Calculated properties

Ti2CuH2 (I4/mmm), (100) slab, 9.3 Å film | OFR2 | work function: 3.80 eV
Sc3Sb2Te, slab model of the (010) surface, about 12 Å thick ({110} on the underlying cubic axes), with Nb for the outermost Sb | PBEsol | work function: 3.65 eV
VSiTe (P4/nmm), ultrathin sheet, 3 layers | r²SCAN | work function: 4.55 eV
Ta6NbCo6 (R-3m), (10-11) slab, 8.4 Å film | r²SCAN | work function: 4.28 eV
ScHfGe4 (Amm2), (010) slab, 5.7 Å film | PBEsol (remark: doubtful: the cells may differ in a second way, such as a distortion that only some of them made, so their differences needn't come from the stated change) | work function: 4.41 eV
Hf2Ti3Ge4 (P21/c), (010) slab, 10.3 Å film | r²SCAN | work function: 3.41 eV
HfCoSi (Pnma), (001) slab, 10.5 Å film | LDA | work function: 3.91 eV
Y2Pt6Al (C2/m), (001) surface, 12.0 Å film | optB88-vdW | work function: 5.08 eV
CaLaPdAu (F-43m), (110) slab, 7.6 Å film | HSE06 | work function: 2.84 eV
Mn3Co4Ga (I4/mmm), (100) slab, 4.0 Å film | HSE06 | work function: 4.08 eV
SrPtGa3 (Cmcm), (100) slab, 9.4 Å film | HSE06 | work function: 3.82 eV
YbCu2Si2, slab model of the (100) surface, about 8 Å thick, with Pt for the outermost Cu | HSE06 | work function: 4.31 eV
Nb6CN2 (P-31m), (10-10) slab, 4.6 Å film | r2SCAN+SOC | work function: 3.40 eV
Li2IrSi3 (P63/mmc), (10-10) surface, 8.6 Å film | HSE12 | work function: 3.90 eV
YIr2O6 (P-31m), (11-20) slab, 10.4 Å film | PBEsol (remark: not the ground state; doubtful) | work function: 5.49 eV
Ga2Al3 (R-3m), (10-11) slab, 7.5 Å film | HSE06 | work function: 4.24 eV
SrAu2ZnSn (I-4m2), (100) slab, 8.8 Å film | r2SCAN+SOC | work function: 3.86 eV
Sc3As2S, slab model of the (10-10) surface, about 10 Å thick ({211} on the underlying cubic axes) | PBEsol | work function: 3.79 eV
HfTaNb2C4 (R3m), (11-20) slab, 6.3 Å film | HSE06 | work function: 3.89 eV
Zr4WZn3 (P4/mmm), (110) slab, 7.1 Å film | r2SCAN+SOC | work function: 4.21 eV
NbPt2 (I4/mmm), (110) slab, 4.8 Å film | TASK | work function: 4.31 eV
Sc5ZrN6 (C2/m), (010) surface, 14.3 Å film | rMS-RPBEl | work function: 1.85 eV
Pt3Si (Pnma), (100) slab, 8.3 Å film | HSEsol | work function: 5.07 eV
CrNbCN (R3m), (11-20) surface, 4.6 Å film | PBEsol | work function: 4.21 eV
IrRh3 (Pmmm), (110) slab, 6.6 Å film | r²SCAN | work function: 5.14 eV
Ti3Nb3GeSi2, (10-10) film, about 12 Å thick (on the ordered crystal's own axes), with Pt for the outermost Si | r²SCAN | work function: 4.21 eV
Sr2NiCu, slab model of the (10-10) surface, about 7 Å thick (on the ordered crystal's own axes), with Ag for the outermost Cu | PBEsol | work function: 2.90 eV
cubic K2IrBr6, (111) slab, 11.7 Å film | BEEF-vdW | work function: 6.15 eV
Ti5Ru4Rh (P4/mmm), (110) surface, 6.5 Å film | optB88-vdW | work function: 4.30 eV
Co2AlSi (P4/mmm), (110) slab, 3.8 Å film | SCAN+rVV10 (remark: doubtful) | work function: 4.93 eV
Sr2O5I (C2), (001) slab, 5.6 Å film | BEEF-vdW | work function: 3.83 eV
ThPtIn (P-62m), (10-10) surface, 19.5 Å film | HSE06 | work function: 3.23 eV